Within transition-state theory on RPBE//r²SCAN+rVV10, the reaction O-AlMeCl* + H2O → O-AlMe(OH)* + HCl (co-reactant's ligand exchange; following O-H* + AlMe2Cl → O-AlMeCl* + CH4; the grafted Al is bonded to one O and one OH of the surface) on α-cristobalite SiO2(101) with 4.9 single silanols per nm² (1.63 nm² cell) (remark: r2SCAN+rVV10 missed its lab check on barriers; a higher saddle may lie on the way) is found to have a base-10 log of the elementary-step rate constant, in s⁻¹, from the adsorbed initial state at 400 °C of 1.9.
Within transition-state theory on HSE06-D3(BJ)//r²SCAN+rVV10 with a ωB97M-V cluster correction, the reaction SnH3* + H* → SnH2* + H2(g) (elimination from an adsorbed fragment; the group's H leaves with the other site's H) at the two atoms of one dimer (Ge-SnH3 and Ge-H) on otherwise H-saturated Ge(001)(2×1) (2.56 nm² slab cell) (remark: not checked against measurements) is found to have a log k (base 10, s⁻¹), 300 °C of -2.1, a log k (base 10, s⁻¹), 400 °C of 0.2 and a log k (base 10, s⁻¹), 500 °C of 2.0.